Task: estimate the HSE06 ΔSCF result for an O atom (bonded to 1 Ga at 1.82 Å, 1 Zn at 1.98 Å and 1 In at 2.08 Å; 1.6 Å from the defect's centre; 3.0 Å into the amorphous InGa3Zn2O8 from the interface) at interstitial H (charge +1; 1.6 Å into the amorphous InGa3Zn2O8 from the interface) in a stack of bilayer of a-Al₂O₃ on top of a-InGa₃Zn₂O₈ (remark: atoms' shifts narrowly missed their lab check; one small model of the interface).
Answer: core-level O 1s binding-energy shift (relative to the mean line inside the amorphous InGa3Zn2O8 without the defect) 0.39 eV

Task: estimate the r2SCAN ΔSCF on r2SCAN+rVV10 geometries result for a B atom (bonded to 3 C, and to Si and Ni of the surface) of intact adsorbed BMe3 on clean NiSi(010) surface (indexed in Pnma with b as the shortest axis) (coverage 0.89 × 10¹⁴ cm⁻²) (remark: not checked against measurements; the thin slab distorts; the surface is metastable, as it has a lower form).
Answer: core-level B 1s binding-energy shift (relative to B bonded to 3 C in gaseous BMe3, after adding the adsorbate-free surface's work function) -1.98 eV, initial-state part of the B 1s shift (relative to B bonded to 3 C in gaseous BMe3, after adding the adsorbate-free surface's work function) 1.77 eV and final-state (screening) part of the B 1s shift (relative to B bonded to 3 C in gaseous BMe3, after adding the adsorbate-free surface's work function) -3.75 eV

Task: estimate the TASK result for interstitial H near the interface of pseudomorphic Si on Si0.75Ge0.25(001) (4.1 Å on the Si side of interface 1, coordinated by 2 Si at charge +1 and by 1 Si at charge -1) (remark: one site in one model; the same calculation in HSE06 missed its lab check).
Answer: effective correlation energy U (charge 0) -0.09 eV

Task: estimate the HSE06 on r2SCAN geometries result for an In atom (bonded to 6 O; to 5 O without the defect; 2.69 Å from the defect) at an O vacancy holding two H (charge +2; as one H on metal and a hydroxyl; the missing O was bonded to 3 In and 1 Zn; nearest metals In at 2.1 Å, In at 2.1 Å, In at 2.6 Å, Zn at 2.9 Å and In at 3.2 Å) in a-InZnO (In:Zn = 2:1) (remark: such values missed their lab check, which had only other elements; a learned potential made the glass).
Answer: quadrupole coupling C_Q of ¹¹⁵In 304 MHz

Task: estimate the r2SCAN+rVV10 result for the band of the antisymmetric N-H stretch of weakly hydrogen-bonded NH2 bonded to Hf and Si (the lower in wavenumber of 2 such; one mode per cell) at the reacting site after the step N-H* + N-HfCl3* → (N)2HfCl2* + HCl (earlier: HfCl4 binds at N-H and loses Cl as HCl) on β-Si₃N₄(0001) with surface densities of 6.0 nm⁻² for NH₂ and 6.0 nm⁻² for NH (cell covering 1.5 square nanometres) (remark: such values missed their lab check in r2SCAN+rVV10; the product may have lower forms; rough for a hydrogen-bonded group).
Answer: anharmonic wavenumber (Morse estimate) 3332 cm-1

Q: What does r2SCAN give for Ti diffusing by the vacancy mechanism in cubic ruthenium monosilicide (RuSi) [#221] (substitutional on the Ru site, paired with V_Ru) (remark: not checked against measurements; an upper bound; sensitive to the numerical settings; activation energies built on it missed their lab check)?
A: The migration barrier (in all three dimensions) is 3.74 eV and the top of the highest hop in which the guest moves (above the lowest guest-vacancy pair) is 1.74 eV.

Q: What does HSE06 (relaxed in HSE06) give for amorphous indium gallium oxide (In:Ga = 2:1 in atomic ratio) with interstitial fluorine (site average) (remark: a learned potential made the glass; not checked against measurements; a lower hop is often missed; one hop doesn't show how mobile it is)?
A: The lowest single-hop barrier (charge -1, F moves to another place) is 0.97 eV.

Q: What does PBEsol + harmonic transition-state theory on rescaled r2SCAN geometries and vibrations give for Clᵢ migration in cubic niobium carbide (NbC) [#225] (Cl_C at rest (C ejected), p(HCl) = p(H₂) = 1 bar, infinite dilution, compound formation suppressed) (remark: not checked against measurements; the defect's cell may have distorted, which slightly raises its energy; the small cell strains the interstitial, raising its energy; the small cell strains the saddle, raising its energy; a lower path may have been missed; reaching this path from the most stable site may cost more)?
A: The log10 of the permeability in atoms/(m s) (100 °C) is -140.2, the log10 of the permeability in atoms/(m s) (400 °C) is -70.1 and the log10 of the permeability in atoms/(m s) (800 °C) is -37.5.